First-principles data

formula	symmetry	method	remark	energy of mixing from ScAl4P5 and ScAl4Sb5 in the I-4 structure [meV/atom]
triclinic ScAl$_{4}$Sb$_{2}$P$_{3}$	P1	HISS	doubtful: it includes the strain energy of another functional's geometry	43.52